Calculated properties

transition-state theory on optB88-vdW//r2SCAN+rVV10 (no better than guessing on published processes) gives the initial uptake of (1-ethyl-1,4-cyclohexadiene)(ethylbenzene)ruthenium after the inhibitor acetylacetone (enol) (100 Pa; a full layer wherever it stays) on bare TiN(100) vs. amorphous SiO2 (4.1 OH nm⁻²) (precursor at 10 Pa) (remark: r2SCAN+rVV10 missed its lab check on sticking probabilities; first steps on ideal surfaces, not a film's selectivity; one patch of a glass that a learned potential made; the reference surface relaxed to a lower form; the slab has a lower form; this approach missed its lab check on selectivity; uptake on SiO2 is rough; uptake on TiN(100) may be too low) a decades of uptake selectivity, TiN(100) over SiO2, at 150 °C of -56.8.